When a neutral interstitial Cu atom (Cu$_{\mathrm{i}}$) in Hf2 S3 Se3 Zr1 in P31m (27 atoms/cell) is calculated with MGGAC (remark: doubtful), the total spin moment m$_s$ of the cell is 0.434 μB and the highest spin moment of any atom is 0.046 μB. When a substitutional Bi impurity at the Te site (BiTe) (site 2 of 5) in Al1 Ga3 Se1 Te5 in Cm (site fraction 1/15) is calculated with revPBE0 (remark: doubtful: a missing or small moment may come from starting with too little spin, or none), the total spin moment m$_s$ of the cell is 0.000 μB and the highest spin moment of any atom is 0.000 μB.